crystal & system & theory & result \\
\hline
rock-salt phase of Al0.67Sc0.33N containing 18.8 at.% Mg (cation basis) with a compensating N-site vacancy fraction of 6.25% & zero stress, one Al23Sc16Mg9N45 special quasirandom structure (SQS) & r2SCAN+rVV10 & effective coordination number of N 5.4; average bond distance of N to its bonded neighbors 2.094 Å \\
Ca-Zr co-doped wurtzite AlN with 8.33% Ca and 8.33% Zr on the cation sites & zero stress, one Al40Ca4Zr4N48 special quasirandom structure (SQS) & r2SCAN+rVV10 & effective coordination number of N 3.7; average bond distance of N to its bonded neighbors 1.918 Å \\
Mg-Hf co-doped wurtzite GaN with 8.33% Mg and 8.33% Hf on the cation sites & (0001) film, biaxial strain ε = +2%, one quasi-random cation arrangement in a Ga40Mg4Hf4N48 cell & r2SCAN+rVV10 & effective coordination number of N 3.9; average bond distance of N to its bonded neighbors 1.983 Å \\
wurtzite GaN with Li on 2.08% of the cation sites and Zr on 4.17% of the cation sites & stress-free, one quasi-random Ga45Zr2LiN48 cell & r2SCAN+rVV10 & effective coordination number of N 4.0; average bond distance of N to its bonded neighbors 1.952 Å \\
Sr-Hf co-doped wurtzite GaN with 25% Sr and 25% Hf on the cation sites & zero stress, one Ga24Sr12Hf12N48 special quasirandom structure (SQS) & r2SCAN+rVV10 & effective coordination number of N 3.1; average bond distance of N to its bonded neighbors 2.007 Å \\
Mg-Ta co-doped wurtzite AlN with 16.7% Mg and 8.33% Ta on the cation sites & (0001) film, biaxial strain ε = -2%, one quasi-random cation arrangement in an Al36Mg8Ta4N48 cell & r2SCAN+rVV10 & effective coordination number of N 3.9; average bond distance of N to its bonded neighbors 1.900 Å \\
wurtzite AlN with Be on 12.5% of the cation sites and Ge on 12.5% of the cation sites & stress-free, one quasi-random Al36Be6Ge6N48 cell & r2SCAN+rVV10 & effective coordination number of N 4.0; average bond distance of N to its bonded neighbors 1.872 Å \\
cubic (zinc blende) Al0.67Sc0.33N with 8.33% cation substitution by Ca and 8.33% anion substitution by O & zero stress, one Al28Sc16Ca4N44O4 special quasirandom structure (SQS) & r2SCAN+rVV10 & effective coordination number of N 3.7; average bond distance of N to its bonded neighbors 1.963 Å; effective coordination number of O 3.3; average bond distance of O to its bonded neighbors 1.976 Å \\
lanthanum-doped wurtzite Al0.67Sc0.33N (8.33% of cation sites) & (0001) film, biaxial strain ε = -1%, one quasi-random cation arrangement in an Al28Sc16La4N48 cell & r2SCAN+rVV10 & effective coordination number of N 3.6; average bond distance of N to its bonded neighbors 1.963 Å \\
aluminum-doped wurtzite Ga0.75Sc0.25N (8.33% of cation sites) & zero stress, one Ga32Sc12Al4N48 special quasirandom structure (SQS) & r2SCAN+rVV10 & effective coordination number of N 3.9; average bond distance of N to its bonded neighbors 1.973 Å \\
wurtzite Al0.75Sc0.25N with La on 16.7% of the cation sites & (0001) film at 0% biaxial strain, one quasi-random Al28Sc12La8N48 cell & r2SCAN+rVV10 & effective coordination number of N 3.4; average bond distance of N to its bonded neighbors 1.971 Å \\
Mg-Ta co-doped wurtzite AlN with 25% Mg and 12.5% Ta on the cation sites & (0001) film, biaxial strain ε = 0%, one quasi-random cation arrangement in an Al30Mg12Ta6N48 cell & r2SCAN+rVV10 & effective coordination number of N 3.8; average bond distance of N to its bonded neighbors 1.932 Å \\
layered hexagonal (held flat) Ga0.75Sc0.25N with Gd on 16.7% of the cation sites & stress-free, one quasi-random Ga28Sc12Gd8N48 cell & r2SCAN+rVV10 & effective coordination number of N 3.9; average bond distance of N to its bonded neighbors 2.062 Å \\
wurtzite AlN with Li on 4.17% of the cation sites and P on 4.17% of the cation sites & stress-free, one quasi-random Al44Li2P2N48 cell & r2SCAN+rVV10 & effective coordination number of N 3.8; average bond distance of N to its bonded neighbors 1.870 Å \\
Y-substituted Ga0.75Sc0.25N in the layered hexagonal phase, kept flat, with Y at 12.5% cation-site occupancy & zero stress, one Ga30Sc12Y6N48 special quasirandom structure (SQS) & r2SCAN+rVV10 & effective coordination number of N 4.0; average bond distance of N to its bonded neighbors 2.051 Å \\
zinc blende AlN with Zn on 4.17% of the cation sites and Zr on 4.17% of the cation sites & stress-free, one quasi-random Al44Zn2Zr2N48 cell & r2SCAN+rVV10 & effective coordination number of N 3.9; average bond distance of N to its bonded neighbors 1.901 Å \\
cubic zinc-blende Al0.67Sc0.33N with 2.08% of the cations substituted by La & zero stress, one Al31Sc16LaN48 special quasirandom structure (SQS) & r2SCAN+rVV10 & effective coordination number of N 3.8; average bond distance of N to its bonded neighbors 1.956 Å \\
Zn-Zr co-doped wurtzite GaN with 4.17% Zn and 4.17% Zr on the cation sites & zero stress, one Ga44Zn2Zr2N48 special quasirandom structure (SQS) & r2SCAN+rVV10 & effective coordination number of N 4.0; average bond distance of N to its bonded neighbors 1.953 Å \\
AlN in the NaCl (B1) structure containing 16.7% magnesium and 8.33% tantalum on the metal sites & zero stress, one Al36Mg8Ta4N48 special quasirandom structure (SQS) & r2SCAN+rVV10 & effective coordination number of N 5.8; average bond distance of N to its bonded neighbors 2.053 Å \\
Ta,N-codoped monoclinic ZrO2 (P21/c) with Ta on 6.25% of cation sites and N on 3.12% of anion sites & zero stress, one Zr30Ta2O62N2 special quasirandom structure (SQS) & r2SCAN+rVV10 & effective coordination number of N 3.6; average bond distance of N to its bonded neighbors 2.126 Å \\
lanthanum-doped wurtzite Al0.83Sc0.17N (2.08% of cation sites) & zero stress, one Al39Sc8LaN48 special quasirandom structure (SQS) & r2SCAN+rVV10 & effective coordination number of N 3.8; average bond distance of N to its bonded neighbors 1.921 Å \\
zinc-blende-type AlN alloyed with Ca and Ta at cation fractions of 8.33% and 4.17%, respectively & zero stress, one Al42Ca4Ta2N48 special quasirandom structure (SQS) & r2SCAN+rVV10 & effective coordination number of N 3.7; average bond distance of N to its bonded neighbors 1.906 Å \\
indium-doped wurtzite Al0.67Sc0.33N (8.33% of cation sites) & zero stress, one Al28Sc16In4N48 special quasirandom structure (SQS) & r2SCAN+rVV10 & effective coordination number of N 3.8; average bond distance of N to its bonded neighbors 1.964 Å \\
nonpolar layered hexagonal Al0.67Sc0.33N with its layers held flat and calcium substituting for 4.17% of the cations and oxygen for 4.17% of the anions & zero stress, one Al30Sc16Ca2N46O2 special quasirandom structure (SQS) & r2SCAN+rVV10 & effective coordination number of N 4.5; average bond distance of N to its bonded neighbors 2.018 Å; effective coordination number of O 3.9; average bond distance of O to its bonded neighbors 2.065 Å \\